Si(100)-(2×1) surface with every surface dimer terminated by one H per atom, etch step (*Si)2SiCl2 + HCl(g) → (*Si)SiCl3 + *SiH (HCl breaking the Si-Si back bond; once the site has reacted with 1 HCl), 1.18 nm² slab cell / r2SCAN+rVV10 (remark: other bonds change too; the highest saddle is another bond's) / zero-point correction to the activation barrier (from the adsorbed state): -0.05 eV / zero-point correction to the transition-state energy (relative to the separated reactants): -0.02 eV
H-passivated InN(0001) (2×2) surface with N adatoms, reaction Zn(C2H5)2(g) + H* → ZnC2H5* + C2H6(g) (exchange with a surface group; the molecule's C atom bonds to the surface group's H atom, and the rest of the molecule stays on the surface) at a surface N adatom, in-plane supercell area 1.30 nm² / r2SCAN+rVV10 / zero-point correction to the activation barrier (from an intermediate): -0.13 eV / zero-point correction to the transition-state energy (relative to the separated reactants): -0.03 eV / zero-point correction to the adsorption energy before reaction: -0.01 eV / zero-point correction to the reaction energy (from the separated reactants to the separated products): 0.03 eV
α-cristobalite SiO2(101) surface with 4.9 single silanol groups/nm², reaction O-H* + Si(OMe)4 + H2O → O-Si(OMe)3* + MeOH + H2O (first ligand exchange), A_cell = 1.63 nm² / r2SCAN+rVV10 (remark: the saddle covers only part of the step) / zero-point correction to the activation barrier (from the adsorbed state): -0.11 eV / zero-point correction to the transition-state energy (relative to the separated reactants): 0.02 eV
amorphous Si3N4 with 4.3 NH2 and 4.3 NH per nm², etch step (*N)Si(OH)3 + H2O(g) + H2O(g) → *NH + H2O(g) + Si(OH)4(g) (H2O breaking the last Si-N back bond, with a second H2O as the proton's relay; once the site has reacted with 2 H2O), at the Si that starts bonded to O at 1.62, O at 1.64, O at 1.64 and N at 1.75 Å, whose 1.75 Å bond breaks, 1.16 nm² cell / r2SCAN+rVV10 (remark: one patch of a glass that a learned potential made; one site of one small amorphous model; the surface is metastable, as it has a lower form) / zero-point correction to the activation barrier (from the adsorbed state): -0.02 eV / zero-point correction to the transition-state energy (relative to the separated reactants): 0.15 eV / zero-point correction to the co-adsorption energy of both molecules before reaction: 0.17 eV
uncovered InAs (110) crystal face, etch step *In + *AsH2 + HBr(g) → *In-Br + AsH3(g) (HBr turning AsH2 into AsH3; once the site has reacted with 2 HBr), A_cell = 1.57 nm² / r2SCAN+rVV10 (remark: the saddle covers only a later part of the step) / zero-point correction to the activation barrier (from the adsorbed state): -0.01 eV / zero-point correction to the transition-state energy (relative to the separated reactants): 0.00 eV
clean (10-10) surface of AlN, reaction Mg(C5H5)2(g) → MgC5H5* + C5H5* (dissociative adsorption; MgC5H5 goes to the Al atom and C5H5 to the N atom) at two top atoms that face each other across a trough (bare Al and bare N), in-plane supercell area 1.23 nm² / r2SCAN+rVV10 (remark: crowded by its periodic images; the saddle covers only part of the step) / zero-point correction to the activation barrier (from the adsorbed state): -0.04 eV / zero-point correction to the transition-state energy (relative to the separated reactants): -0.05 eV
Ge(100)-(2×1), with one SH and one H on each dimer, and every SH on the same side of the row, etch step (*Ge)2(*GeH)Ge(SH) + HCl(g) → (*Ge)(*GeH)GeCl(SH) + *GeH (HCl breaking the Ge-Ge back bond), at a site where one Ge atom starts bonded to S at 2.26, Ge at 2.45, Ge at 2.46, Ge at 2.50 Å, 1.28 nm² cell / r2SCAN+rVV10 / zero-point correction to the activation barrier (from the adsorbed state): -0.08 eV / zero-point correction to the transition-state energy (relative to the separated reactants): -0.04 eV / zero-point correction to the adsorption energy before reaction: 0.04 eV / zero-point correction to the reaction energy (from the separated reactants to the product): 0.04 eV
clean aluminum (111) surface, reaction NH2* → NH* + H* (ligand's decomposition on a metal; following NH3 → NH2* + H), in-plane supercell area 1.10 nm² / r2SCAN+rVV10 / zero-point correction to the activation barrier: -0.23 eV / zero-point correction to the reaction energy: -0.16 eV
otherwise clean InSb(110) surface, reaction PH3(g) + CH3* → PH2* + CH4(g) (exchange with a surface group; the molecule's H atom bonds to the surface group's C atom, and the rest of the molecule stays on the surface) at a surface In atom, neighbouring Sb capped by H, 1.80 nm² simulation cell / r2SCAN+rVV10 / zero-point correction to the activation barrier (from the adsorbed state): -0.08 eV / zero-point correction to the transition-state energy (relative to the separated reactants): -0.02 eV / zero-point correction to the adsorption energy before reaction: 0.06 eV / zero-point correction to the reaction energy (from the separated reactants to the separated products): 0.06 eV